K₂HgTe₂ (space group I4/mmm) by PBEsol → static permittivity 6.8
ZnAlNO (space group Pmc2₁) by PBEsol → static permittivity 9.6
Be2Zn3S4Se (space group I-4m2) by PBEsol → static permittivity 8.5
ZnBi2TiO6 (space group R3) by PBEsol → static permittivity 39.6
Sc2S2Te (space group Immm) by PBEsol (remark: doubtful) → static permittivity 22.7
LaCoH₆ (space group R-3m), -1% (0001) biaxial strain by r2SCAN → static permittivity 24.0
Lu5YO9 (space group P3m1) by PBEsol → static permittivity 20.4
Li2TlAlSe4 (space group I-4), -3% biaxial strain in the (001) plane by r2SCAN → static permittivity 9.8
CaHOBr (space group P6₃mc), same cell size and shape as SrHOBr by PBEsol → static permittivity 10.0
K₂LaBiTe₄ (space group P2/m) by PBEsol → static permittivity 20.9
KAlSiO4 (space group I-4), +2.4% biaxial strain in the (110) plane by r2SCAN → static permittivity 5.9
RbNaCdSnS₄ (space group I-4) by PBEsol → static permittivity 9.3
LuAsS2 (space group Cm) by PBEsol (remark: doubtful) → static permittivity 14.9
LiIrSe₂ (space group P-3m1), same cell size and shape as LiIrS₂ by LDA (remark: doubtful) → static permittivity 23.4
SrCO₃ (space group Imm2) by PBEsol → static permittivity 7.8; vs expt.: SrCO3 (strontianite): static permittivity = 8.85 (at 167 kHz)
CdGa₂Se₃Te (space group P1) by r2SCAN → static permittivity 10.3
Al3P2As (space group I-4m2) by PBEsol → static permittivity 10.9
Rb₃AlH₆ (space group Fm-3m) by PBEsol → static permittivity 11.7
Ba2CdH6 (space group Fm-3m) by r²SCAN+D3(BJ) → static permittivity 19.1
AlAsO₄ (space group P2/c) by r2SCAN → static permittivity 11.4
KRhTe₂ (space group P-3m1) by r²SCAN+D3(BJ)-ATM (remark: doubtful) → static permittivity 13.9
chalcopyrite AgAlS₂, uniaxial strain ε = -1% along [001] by PBEsol → static permittivity 8.3
Li₂GaBO₄ (space group I-4) by PBEsol → static permittivity 7.6
Li₃Tl₂Br₅ (space group C2/m) by PBEsol → static permittivity 14.6
MgZn₂F₆ (space group P-31m), under an applied pressure of 4 GPa by r2SCAN → static permittivity 6.6
K₂NaAs (space group F-43m) by PBEsol (remark: doubtful) → static permittivity 18.9
AlGaSe5 (space group I-4) by r2SCAN → static permittivity 24.0
CuBS₂ (space group I-42d), +1.5% (100) biaxial strain by r2SCAN → static permittivity 9.2
BaSrMoWO₈ (space group I-4m2) by LDA+U → static permittivity 7.2
BaGa₂O₄ (space group P2₁) by PBEsol → static permittivity 11.4
CdZn₃SeTe₃ (space group Pmm2), same cell size and shape as MgZn₃SeTe₃ by r2SCAN → static permittivity 10.3
RbCuS (space group Cmcm) by r²SCAN+D4 → static permittivity 5.5